Relaxed structures from a DFT study of cyclo[C(CH3)CH(SiI)CHCHCH] adsorbed on Sc/Si-terminated ScSi(010) (axes c < a < b)

They can include metastable forms and reference structures, such as a clean host or a free molecule. Learned potentials proposed many of the starting structures, and made any amorphous part.

A slab (C6H7ISc32Si33), relaxed in rev-vdW-DF2 with the first 32 atoms held:
79
Lattice="10.8048 0 0 -0.896 10.7675 0 0 0 25" pbc="T T F"
Sc 0.619 0.673 6
Sc 6.022 0.673 6
Sc 3.096 3.365 6
Sc 8.499 3.365 6
Sc 0.171 6.057 6
Sc 5.574 6.057 6
Sc 2.648 8.749 6
Sc 8.051 8.749 6
Si 3.321 0.673 6.562
Si 8.723 0.673 6.562
Si 0.395 3.365 6.562
Si 5.798 3.365 6.562
Si 2.873 6.057 6.562
Si 8.275 6.057 6.562
Si -0.053 8.749 6.562
Si 5.35 8.749 6.562
Si 4.559 2.019 8.182
Si 9.961 2.019 8.182
Si 1.634 4.711 8.182
Si 7.036 4.711 8.182
Si 4.111 7.403 8.182
Si 9.514 7.403 8.182
Si 1.186 10.095 8.182
Si 6.588 10.095 8.182
Sc 1.858 2.019 8.744
Sc 7.26 2.019 8.744
Sc 4.335 4.711 8.744
Sc 9.738 4.711 8.744
Sc 1.41 7.403 8.744
Sc 6.812 7.403 8.744
Sc 3.887 10.095 8.744
Sc 9.289 10.095 8.744
Sc 9.977 2.002 10.935
Sc 1.655 4.696 10.927
Sc 7.052 4.718 10.949
Sc 4.088 7.418 10.929
Sc 1.168 10.087 10.943
Sc 6.568 10.112 10.944
Sc 4.581 2.031 10.958
Sc 9.494 7.388 10.959
Si 1.879 2.003 11.506
Si 7.266 2.031 11.531
Si 4.348 4.708 11.489
Si 9.756 4.69 11.486
Si 1.395 7.398 11.495
Si 6.793 7.431 11.451
Si 3.867 10.108 11.521
Si 9.282 10.08 11.508
Si 5.579 6.076 13.01
Si 8.544 3.362 13.145
Si 0.224 6.008 13.069
Si 2.565 8.767 13.126
Si 7.988 8.774 13.095
Si 0.621 0.626 13.176
Si 6.012 0.702 13.204
Si 3.149 3.369 13.177
Sc 3.31 0.676 13.614
Sc 8.725 0.667 13.6
Sc 0.442 3.337 13.572
Sc 2.919 6.072 13.643
Sc 8.236 6.078 13.649
Sc 5.901 3.514 13.746
Sc 5.268 8.709 13.659
Sc -0.18 8.62 13.797
H 7.258 7.451 15.056
H 9.614 5.703 15.465
C 9.276 6.741 15.642
C 7.865 7.075 16.017
I 4.232 7.056 16.139
Si 6.705 5.448 16.199
C 10.15 7.717 16.182
H 0.424 7.586 16.313
H 6.251 9.571 16.477
C 8.006 8.339 16.792
C 9.341 8.692 16.846
C 6.887 9.179 17.298
H 9.72 9.59 17.336
H 7.276 10.047 17.85
H 6.213 8.617 17.963

A slab (C6H7ISc32Si33), relaxed in rev-vdW-DF2 with the first 32 atoms held:
79
Lattice="10.8048 0 0 -0.896 10.7675 0 0 0 25" pbc="T T F"
Sc 0.619 0.673 6
Sc 6.022 0.673 6
Sc 3.096 3.365 6
Sc 8.499 3.365 6
Sc 0.171 6.057 6
Sc 5.574 6.057 6
Sc 2.648 8.749 6
Sc 8.051 8.749 6
Si 3.321 0.673 6.562
Si 8.723 0.673 6.562
Si 0.395 3.365 6.562
Si 5.798 3.365 6.562
Si 2.873 6.057 6.562
Si 8.275 6.057 6.562
Si -0.053 8.749 6.562
Si 5.35 8.749 6.562
Si 4.559 2.019 8.182
Si 9.961 2.019 8.182
Si 1.634 4.711 8.182
Si 7.036 4.711 8.182
Si 4.111 7.403 8.182
Si 9.514 7.403 8.182
Si 1.186 10.095 8.182
Si 6.588 10.095 8.182
Sc 1.858 2.019 8.744
Sc 7.26 2.019 8.744
Sc 4.335 4.711 8.744
Sc 9.738 4.711 8.744
Sc 1.41 7.403 8.744
Sc 6.812 7.403 8.744
Sc 3.887 10.095 8.744
Sc 9.289 10.095 8.744
Sc 4.563 2.025 10.939
Sc 1.619 4.71 10.931
Sc 4.118 7.411 10.929
Sc 9.516 7.397 10.934
Sc 1.189 10.094 10.936
Sc 6.593 10.09 10.936
Sc 9.961 2.024 10.96
Sc 7.042 4.702 10.951
Si 1.842 2.015 11.503
Si 7.269 2.027 11.523
Si 4.34 4.727 11.467
Si 9.737 4.694 11.541
Si 1.411 7.396 11.491
Si 6.813 7.39 11.499
Si 3.895 10.095 11.498
Si 9.296 10.103 11.494
Si 3.081 3.407 12.996
Si 0.629 0.671 13.141
Si 6.051 0.652 13.131
Si 0.165 6.069 13.123
Si 2.657 8.729 13.148
Si 8.497 3.36 13.176
Si 5.563 6.037 13.154
Si 8.059 8.747 13.161
Sc 3.357 0.686 13.613
Sc 8.743 0.666 13.604
Sc 2.856 6.028 13.621
Sc 8.266 6.061 13.598
Sc 5.357 8.736 13.581
Sc -0.044 8.753 13.572
Sc 5.71 3.311 13.76
Sc 0.496 3.377 14.001
H 4.073 2.108 14.762
H 3.517 5.276 15.668
H 2.105 6.477 15.783
C 1.851 2.984 16.142
C 1.557 4.395 16.076
Si 3.342 1.825 16.197
C 0.149 4.567 16.206
H -0.36 5.529 16.246
C 2.544 5.522 16.156
C 0.579 2.33 16.308
C 10.353 3.294 16.346
H 0.448 1.253 16.404
H 9.29 3.1 16.478
I 5.567 3.343 16.769
H 2.835 5.742 17.197

A slab (C6H7ISc32Si33), relaxed in rev-vdW-DF2 with the first 32 atoms held:
79
Lattice="10.8048 0 0 -0.896 10.7675 0 0 0 25" pbc="T T F"
Sc 0.619 0.673 6
Sc 6.022 0.673 6
Sc 3.096 3.365 6
Sc 8.499 3.365 6
Sc 0.171 6.057 6
Sc 5.574 6.057 6
Sc 2.648 8.749 6
Sc 8.051 8.749 6
Si 3.321 0.673 6.562
Si 8.723 0.673 6.562
Si 0.395 3.365 6.562
Si 5.798 3.365 6.562
Si 2.873 6.057 6.562
Si 8.275 6.057 6.562
Si -0.053 8.749 6.562
Si 5.35 8.749 6.562
Si 4.559 2.019 8.182
Si 9.961 2.019 8.182
Si 1.634 4.711 8.182
Si 7.036 4.711 8.182
Si 4.111 7.403 8.182
Si 9.514 7.403 8.182
Si 1.186 10.095 8.182
Si 6.588 10.095 8.182
Sc 1.858 2.019 8.744
Sc 7.26 2.019 8.744
Sc 4.335 4.711 8.744
Sc 9.738 4.711 8.744
Sc 1.41 7.403 8.744
Sc 6.812 7.403 8.744
Sc 3.887 10.095 8.744
Sc 9.289 10.095 8.744
Sc 4.542 2.028 10.941
Sc 9.957 1.996 10.938
Sc 1.641 4.711 10.919
Sc 7.026 4.706 10.936
Sc 4.13 7.409 10.922
Sc 9.523 7.404 10.948
Sc 6.597 10.083 10.936
Sc 1.176 10.108 10.953
Si 1.837 2.026 11.534
Si 7.25 2.01 11.476
Si 4.325 4.715 11.514
Si 9.743 4.693 11.504
Si 1.423 7.417 11.469
Si 6.827 7.398 11.506
Si 3.881 10.1 11.478
Si 9.301 10.079 11.548
Si 0.219 6.078 13.019
Si 8.468 3.33 13.102
Si 2.651 8.758 13.096
Si 0.612 0.669 13.17
Si 6.01 0.673 13.154
Si 3.081 3.372 13.178
Si 5.574 6.06 13.158
Si 8.053 8.738 13.161
Sc 3.314 0.658 13.604
Sc 8.706 0.671 13.593
Sc 5.794 3.365 13.589
Sc 2.857 6.084 13.609
Sc 5.343 8.752 13.56
Sc 0.344 3.41 13.729
Sc 8.313 6.02 13.658
Sc -0.028 8.66 13.996
H 9.657 5.127 14.79
H 1.945 5.715 15.747
H 3.08 7.173 15.701
C 1.006 7.644 16.096
C 2.178 6.715 16.171
C -0.391 7.287 16.153
C 1.11 9.06 16.2
Si 9.353 5.715 16.279
C 9.699 8.531 16.302
C -0.197 9.604 16.327
H 2.049 9.611 16.272
H 8.617 8.614 16.393
H -0.442 10.658 16.444
I 0.221 3.546 16.695
H 2.478 6.502 17.211
